Calculated properties

| compound | space group | case | theory | result |
|---|---|---|---|---|
| AuInSn2 | P-3m1, No. 164 | - | GGA-PBE | elastic Debye temperature 133.1 K |
| Fe2CoNi2 | R-3m, No. 166 | +1.5% isotropic strain within the (0001) plane | GGA-PBEsol | net magnetic moment 1.6 μB/atom |
| Mg5HgSTe2Se3 | Cm, No. 8 | -1.2% isotropic strain within the (100) plane | GGA-PBEsol | lattice constant a 16.02 Å; lattice constant b 4.263 Å; lattice constant c 10.10 Å; density 4.212 g/cm³; mean distance to the nearest neighbour 2.576 Å; shortest distance from S to its first shell of neighbours 2.493 Å |
| ZrHfO4 | I-4m2 | - | MACE-MPA-0+D3(BJ) (machine-learned potential) | volume 14 Å³/atom |
| Ru3CoAl6 | P3m1 | +1% uniaxial strain along [1-100] | SevenNet-l3i5 (machine-learned potential) | energy relative to the unstrained cell 0.497 meV/atom; uniaxial stress, positive in tension 1.034 GPa |
| TaN | I41md | +2% biaxial strain in the (001) plane, other dimensions held | GGA-PBEsol | theoretical smallest direct gap 0.720 eV |
| CrP | I4/mmm | - | HSE | theoretical band gap 0.0 eV |
| wurtzite MgO | P63mc, No. 186 | -2.4% axial strain in the [1-100] direction | GGA-PBEsol | energy relative to the unstrained cell 2.362 meV/atom; uniaxial stress, positive in tension -2.601 GPa |